HSE06 run on Ga5N2P2As (Imm2, No. 44), uniaxially strained by +2% along [010], zero transverse strain finished: calculated direct gap E_g,dir = 1.236 eV
rev-vdW-DF2 run on Pb5SiO8 (P-1, No. 2) finished: formation energy = -1.50 eV/atom
revTPSS run on ordered AlTa0.5Nb0.5O4 (Cm, No. 8), -3% (100) biaxial strain (remark: doubtful) finished: conduction-band effective mass = 1.66 m0
SevenNet-l3i5 (machine-learned potential) run on Ca4Mn4P4CN3 (I4mm, No. 107) finished: c44 = 44.27 GPa, ν_VRH = 0.274, longitudinal wave speed c_L in a polycrystal = 6.284 km/s, shear sound speed (polycrystalline) = 3.506 km/s, θ_D from elastic constants = 480.2 K
MACE-MPA-0 (machine-learned potential) run on Mg6WO8 (Fm-3m) finished: bulk modulus K = 129 GPa
PBEsol run on RbTlP (C2/m) finished: formation energy = -0.19 eV/atom
PBEsol run on Y2FeC (Immm, No. 71), spins antiparallel between neighbouring (110) planes finished: volume per atom = 20.3 A^3/atom
LDA run on zinc-blende CdS (F-43m, No. 216), +3% [110] uniaxial strain finished: calculated direct gap E_g,dir = 0.854 eV [observed: unstrained CdS (sphalerite, F-43m): band gap = 2.42 eV (298 K)]